## PdCoO$_{2}$(01$\bar{1}$2) [R$\bar{3}$m] on a GaAs(110) [F$\bar{4}$3m] substrate
r2SCAN+rVV10 results
remark: this method failed a lab check: work of separation
work of interfacial separation: 0.94 J m-2

## ZrO$_{2}$(100) [Pca2$_{1}$]/BaS$_{3}$(001) [P$\bar{4}$2$_{1}$m] heterostructure
r2SCAN+rVV10 with HSE06 band edges results
VBO (ZrO$_{2}$ − BaS$_{3}$): -1.37 eV
CBO (ZrO$_{2}$ − BaS$_{3}$): 1.68 eV

## PrHg(100) [Pm$\bar{3}$m] on an YInO$_{3}$(10$\bar{1}$0) [P6$_{3}$cm] substrate
r2SCAN+rVV10 results
smallest cross-interface atomic separation: 2.19 Å
interface dipole potential: 0.14 eV

## Co/GaP(100) Schottky contact
r2SCAN with HSE06 band edges results
remark: this method failed a lab check: a barrier's change between two contacts on one III–V crystal; this method failed a lab check: a barrier's change between two nitrides or other such compounds on Si or Ge
n-type Schottky barrier height: 1.25 eV
p-type Schottky barrier height: 0.98 eV

## LaScO$_{3}$/Ba$_{x}$Pb$_{1-x}$ZrO$_{3}$ (x = 0.5) on a (001) Ba$_{0.5}$Pb$_{0.5}$ZrO$_{3}$ substrate
a dielectric-dependent hybrid + SOC results
remark: this method failed a lab check: barrier for electrons
CBO (Ba$_{0.5}$Pb$_{0.5}$ZrO$_{3}$ − LaScO$_{3}$): -1.203 eV

## P in place of Ge at the interface of Y3Ge5(0001) on Ge(111), 1.2×10¹⁴ per cm²
DFT-r2SCAN results
remark: an idealized interface; this method failed its lab check
relative energy E$_{rel}$ on an interior Ge lattice site (main interface site taken as zero): 0.58 eV
relative energy ΔE (Ge site, Ge atomic layer 6, main interface site = 0): 0.52 eV
energy for Ge-site substitution in the third atomic layer of Ge with respect to the main interfacial site: 0.45 eV
E(Ge site, 2nd atomic layer of Ge) − E(main interface site): 0.36 eV
energy change on moving the impurity from the main interface site to a substitutional site in the first germanium atomic layer: 0.00 eV
energy for Ge-site substitution in the Y$_{3}$Ge$_{5}$ interior with respect to the main interfacial site: -0.48 eV

## LiPd(0001) [P$\bar{6}$m2] on a PtS$_{2}$(0001) [P$\bar{3}$m1] substrate
r2SCAN+rVV10 results
remark: this method failed a lab check: work of separation
work of interfacial separation: 1.73 J m-2

## MoRu gate electrode on ZrO$_{2}$
r2SCAN with HSE06 band edges results
remark: a learned potential made the glass; doubtful
p-type Schottky barrier height: 3.754 eV

## Hf$_{x}$Zr$_{1-x}$O$_{2}$ (x = 0.6)/SiGe$_{3}$ insulator-semiconductor interface
r2SCAN with hybrid band edges results
remark: a learned potential made the glass; this method failed its lab check
conduction band offset (barrier for electrons): 2.026 eV
valence band offset (barrier for holes): 2.954 eV

## bilayer with MoTeS on top of PtSSe
r2SCAN+rVV10 results
interlayer binding energy per unit area: 16.44 meV/Å²
interlayer distance: 3.357 Å
interface dipole energy: 0.135 eV

## Tl(10$\bar{1}$0) contact to ML HfS$_{2}$
r2SCAN+rVV10 results
unrelaxed W$_{sep}$: 0.485 J m-2
interlayer distance: 2.796 Å
contact work function: 3.677 eV
vacuum level shift on adding the 2D layer: 1.382 eV

## B replacing Si at the interface between Si(110) and SiO$_{2}$, graded interface structure, areal density 0.8 × 10¹⁴ cm⁻²
DFT-r2SCAN results
remark: a nearly equal site gives another shift; includes band bending; an idealized interface; this method failed its lab check
ΔV$_{dopant}$ (electron energy, SiO$_{2}$ − Si): 0.34 eV

## Rh(001)–CoO-terminated delafossite-structured PtCoO$_{2}$(01$\bar{1}$1) interface
r2SCAN+rVV10 results
work of separation (WoS): 3.04 J m-2
work of adhesion W$_{ad}$ (at most 2γ_metal): 3.04 J m-2
Young's contact angle: 91 deg
interfacial distance: 1.27 Å

## Al$_{0.8}$Zn$_{0.2}$O$_{1.4}$/4H-SiC insulator-semiconductor interface
dielectric-dependent PBE0 results
remark: a learned potential made the glass
calculated band gap of the dielectric: 6.453 eV

## Im-3m Fe(110) on P-3m1 Ge2Sb2Te5(0001)
r2SCAN+rVV10 results
smallest cross-interface atomic separation: 2.51 Å
interface dipole potential: 0.79 eV

## TaN(10$\bar{1}$0) [P$\bar{6}$m2] on an ErAs(100) [Fm$\bar{3}$m] substrate
r2SCAN+rVV10 results
work of interfacial separation: 0.86 J m-2
smallest cross-interface atomic separation: 2.55 Å
Φ(TaN) − Φ(ErAs): 1.40 eV

## SiO$_{2}$(amorphous)/HfO$_{2}$(largely crystalline) with a layer of AlO_x containing 3.6×10¹⁴ cations/cm²
r2SCAN with HSE06's opening results
remark: a learned potential made the glass; this method failed its lab check
calculated electronic band gap of the slab model: 5.025 eV

## MoP(10$\bar{1}$0) [P$\bar{6}$m2] on top of BAs(110) [F$\bar{4}$3m]
r2SCAN+rVV10 with HSE06 band edges results
remark: this method failed a lab check: a barrier's change between two metals on one substrate
n-type Schottky barrier height: 1.41 eV
p-type Schottky barrier height: 0.35 eV

## InAs(110) [F$\bar{4}$3m] on a Cu$_{3}$VS$_{4}$(110) [P$\bar{4}$3m] substrate
r2SCAN+rVV10 results
work of interfacial separation: 0.72 J m-2
smallest cross-interface atomic separation: 2.29 Å
interface dipole potential: -0.72 eV

## Cd/GaN(10$\bar{1}$0) Schottky contact
r2SCAN with HSE06 band edges results
remark: this method failed its lab check
n-type Schottky barrier height: 1.02 eV
p-type Schottky barrier height: 2.14 eV

## HfRh/Ge(111) Schottky contact
DFT-r2SCAN results
interfacial energy: 0.27 J m-2

## YSb(100) [Fm$\bar{3}$m] on top of Hf$_{2}$N$_{2}$S(0001) [P$\bar{3}$m1]
r2SCAN+rVV10 with HSE06 band edges results
remark: this method failed a lab check: a barrier's change between two metals on one substrate
n-type Schottky barrier height: 0.09 eV
p-type Schottky barrier height: 1.66 eV

## crystalline TiAlC$_{2}$ gate electrode on HfO$_{2}$, with 2 interfacial O atoms per nm²
DFT-r2SCAN results
remark: a learned potential made the glass; this method failed its lab check
gate electrode EWF: 3.596 eV

## Ga$_{2}$AsP(100) [P$\bar{4}$m2] [zincblende (110)]/ZnGeAs$_{2}$(110) [I$\bar{4}$2d] heterostructure
r2SCAN+rVV10 with HSE06 band edges results
remark: not checked against measurements
VBO (Ga$_{2}$AsP − ZnGeAs$_{2}$): -0.28 eV
CBO (Ga$_{2}$AsP − ZnGeAs$_{2}$): 0.46 eV

## crystalline AlW gate electrode on ZrO$_{2}$, with 2 interfacial O atoms per nm²
DFT-r2SCAN results
remark: a learned potential made the glass; this method failed its lab check
gate electrode EWF: 3.810 eV

## ZrAl$_{3}$/CdSe(000$\bar{1}$) Schottky contact
r2SCAN with HSE06 band edges results
remark: this method failed its lab check
n-type Schottky barrier height: 0.15 eV
p-type Schottky barrier height: 1.26 eV

## AgInS$_{2}$(110) [I$\bar{4}$2d]/ZnSiAs$_{2}$(110) [I$\bar{4}$2d] heterostructure
r2SCAN+rVV10 with dielectric-dependent hybrid r2SCAN band edges results
remark: not checked against measurements
VBO (AgInS$_{2}$ − ZnSiAs$_{2}$): -0.94 eV
CBO (AgInS$_{2}$ − ZnSiAs$_{2}$): -0.96 eV

## In0.125Ga0.875N/GaN on ZnO(10−10)
HSE06 + SOC results
remark: this method failed a lab check: barrier for holes
VBO (In$_{0.125}$Ga$_{0.875}$N − GaN): 0.026 eV

## R3m NiS(02-21) on I4mm BaSrTi2O6(110) [perovskite (100)]
r2SCAN+rVV10 results
smallest cross-interface atomic separation: 1.86 Å
interface dipole potential: 1.01 eV

## Zn$_{x}$Mg$_{1-x}$Se (x = 0.9375)/CdSe on a (001) InP substrate
HSE06 + SOC results
CBO (CdSe − Zn$_{0.9375}$Mg$_{0.0625}$Se): -0.756 eV
VBO (Zn$_{0.9375}$Mg$_{0.0625}$Se − CdSe): -0.028 eV
calculated energy gap of Zn$_{0.9375}$Mg$_{0.0625}$Se: 2.088 eV
calculated energy gap of CdSe: 1.304 eV

## Sb in place of Si at the interface of HfSi2(010) on Si(001), 1.69×10¹⁴ per cm²
DFT-HSE06 results
remark: the contact is strongly strained; an idealized interface; the same calculation in r2SCAN failed its lab check
relative energy E$_{rel}$ on an interior Si lattice site (main interface site taken as zero): 0.87 eV
energy for Si-site substitution in the third atomic layer of Si with respect to the main interfacial site: 0.54 eV
solute energy relative to the main interface site (substituted for Si, second atomic layer on the HfSi$_{2}$ side): 0.00 eV
energy for Si-site substitution in the HfSi$_{2}$ interior with respect to the main interfacial site: -0.09 eV

## NdAlO$_{3}$(01$\bar{1}$2) [R$\bar{3}$c] on a HfO$_{2}$(010) [Pbca] substrate
r2SCAN+rVV10 results
smallest cross-interface atomic separation: 1.99 Å